Ru on Ti's site in tetragonal SrTiO3 in I4/mcm (charge 0, spin 1, about C1 symmetry, nucleus: Ti with 6 O at 1.87 to 2.04 Å, 3.92 Å from the atom with the most spin) was studied in r2SCAN on HSE06 geometries (remark: hardly checked against measurements for such a metal; some of the distortion may be the host's own; in a test radical the isotropic part was over 25% off the all-electron value), where its isotropic hyperfine parameter a for ⁴⁷Ti equals 1.02 MHz and its ⁴⁷Ti anisotropic hyperfine coupling b (A∥ = a + 2b) equals -0.08 MHz.
Within r2SCAN+rVV10, polar o-ZrO2 co-doped on the cation sublattice with La (3.12%) and V (3.12%) (stress-free, one quasi-random Zr30LaVO64 cell) (remark: not checked against measurements) is found to have an ε∞ (mean) of 5.13.
Within HSE06, polar o-Hf0.5Zr0.5O2 co-doped on the cation sublattice with Zn (6.25%) and W (6.25%) (stress-free, one quasi-random Hf14Zr14Zn2W2O64 cell) (remark: not checked against measurements) is found to have a computed band gap (counting any defect levels) of 4.1 eV.
The complex formed by substitutional titanium on the magnesium site and a magnesium-site vacancy in MgO (charge +1, spin 1/2, about Cs symmetry, nucleus: O with 6 Mg at 2.08 to 2.15 Å, 2.96 Å from the atom with the most spin) was studied in PBEsol on HSE06 geometries (remark: HSE06, which gave the structure, may spread the hole too far), where its isotropic part of the ¹⁷O hyperfine tensor equals -0.52 MHz, its ¹⁷O anisotropic HFCC A_aniso (A∥ = A_iso + 2A_aniso) equals -4.33 MHz, its ¹⁷O NQCC equals -0.60 MHz and its atomic spin population (Voronoi partitioning) equals 0.026 electrons.
Within r2SCAN, W in Pm-3n (A15 structure, in tension along [100], other stresses relaxed) (remark: not checked against measurements; in r2SCAN an instability sets in before the peak) is found to have an engineering strain corresponding to the ideal tensile strength of 32.5 %.
the gas-phase formation of AlHF2 and SiF(CH3)3 from AlF3 and SiH(CH3)3 via ligand exchange was studied in PBE0-D3(BJ)//ωB97X-D3(BJ) (remark: not checked against measurements; the saddle lies below the separated products), where its enthalpy barrier at 298 K with respect to the free reactants on the singlet potential energy surface equals 3.4 kJ mol⁻¹.
Iridium diffusion via vacancies in TaN in P-6m2 (on Ta's site, paired with a vacancy of Ta) was studied in RPBE on r2SCAN geometries (remark: not checked against measurements; activation energies built on it missed their lab check), where its Em in the (001) plane equals 3.93 eV, its Em (3D), upper bound equals 4.55 eV and its highest transition-state energy among the impurity hops, referenced to the ground-state impurity–vacancy complex equals 3.42 eV.
Within r2SCAN, C trapped at a vacancy in Re in P63/mmc (C next to 5 Re) (remark: rough, from a coarse k-mesh) is found to have a relaxation volume ΔV_rel of 0.7 Å³.
the first transition structure for aqueous F⁻ scission of the Si-Si bond of the silicon cluster model Si(SiH3)(OH)2-SiH3 (1 further explicit water, etchant at 1 mol/L, associative path; at this point: Si-F forms) was studied in ωB97M-V/SMD//B3LYP-D4, where its Si–Si(leaving group) Wiberg bond index equals 0.91, its IAO-derived charge of the silicon center equals 1.11 e, its q_IAO(leaving Si) equals 0.31 e and its Wiberg index of the developing Si···F bond equals 0.17.
Within PBEsol ΔSCF on r2SCAN+rVV10 geometries, a C atom (in C11H24HfN3; bonded to 3 H and N; one of 6 alike) of reacted HfCp(NMe2)3 (turned into C11H24HfN3 (with H from the slab, on O)) on β-Si3N4 (0001) facet functionalized with OH at 6.0/nm² and NH at 6.0/nm² (coverage 0.67 per nm²) (remark: its lab check passed, but had no case like this; the surface is metastable, as it has a lower form; other products may be lower) is found to have a binding energy Eb of the carbon 1s level with respect to the vacuum level of the surface without adsorbates (calibrated to one measured line) of 290.68 eV.
Ga on Sb's site next to Ga on Sb's site in zinc-blende GaSb in F-43m (in its lowest form at each charge) was studied in r2SCAN (remark: the pair may not be bound; not checked against measurements), where its algebraically smallest eigenvalue of Pij, the elastic dipole tensor, in the -3 charge state with EF at the valence-band edge (positive if the crystal expands) equals -9.8 eV, its median eigenvalue of Pij for q = -3 and EF = Ev (positive = lattice expansion) equals -3.9 eV and its largest elastic dipole eigenvalue at charge -3, Fermi energy at the valence-band maximum (positive if the lattice expands) equals -3.2 eV.
F on O's site next to Sb on Ge's site in rutile GeO2 in P42/mnm (charge 0, atom: F with 2 Ge at 1.88 to 1.95 Å, 1 Sb at 2.35 Å and 3 O at 2.37 to 2.43 Å, part of the defect) was studied in PBEsol ΔSCF on r2SCAN geometries (remark: such values missed their lab check, which had only other elements), where its F 1s binding energy minus that of fluorine substituting for oxygen in charge state +1 equals -1.04 eV.
Within LAK on r2SCAN geometries, an O atom (bonded to 2 In and 1 Ga; to 3 In and 1 Ga without the defect; 2.64 Å from the defect) at interstitial H (charge +1; as a hydroxyl; nearest metals In at 2.6 Å, In at 2.6 Å, In at 2.6 Å, In at 2.8 Å and In at 3.2 Å) in amorphous In-Ga-O with In:Ga = 3:1 (remark: such values missed their lab check; a learned potential made the glass; includes a lasting rearrangement of the glass) is found to have a nuclear quadrupole coupling constant C_Q of ¹⁷O of -3.73 MHz.
Within ωB97M-V/C-PCM//B3LYP-D4, Ti silicate Ti-O scission by H2O2(aq) (cluster model TiF3-OSi(OH)3, no O-O scission) (3 further explicit waters, etchant at 1 mol/L, a path on which the metal first binds the new group) (remark: this method missed its lab check; includes the metal's uptake of water; the metal may hold too few waters; forms with a further bridge, which can be much lower, were left out) is found to have a ΔG of TS5 (Ti–O cleavage) vs. separated reactants at 25 °C of -8.5 kJ mol⁻¹ and a Gibbs free energy change from the separated reactants to the product complex at 25 °C of -44.5 kJ mol⁻¹.
Iron diffusion via vacancies in Mo3Si in Pm-3n (on Mo's site, paired with a vacancy of Mo) was studied in PBEsol on r2SCAN geometries (remark: not checked against measurements), where its vacancy–solute binding energy, positive for attraction equals 0.19 eV.
A C atom (bonded to 3 H and C; one of 2 alike) of intact adsorbed iPrOH on bare Mo(110) (coverage 0.89 per nm²) was studied in r2SCAN ΔSCF on r2SCAN+rVV10 geometries (remark: not checked against measurements; the hole is probably overscreened in this small cell), where its core-level C 1s binding-energy shift (relative to C bonded to 3 H and C in gaseous iPrOH, a mean over 2 such atoms, after adding the adsorbate-free surface's work function) equals -0.45 eV and its final-state (screening) part of the C 1s shift (relative to C bonded to 3 H and C in gaseous iPrOH, a mean over 2 such atoms, after adding the adsorbate-free surface's work function) equals -1.95 eV.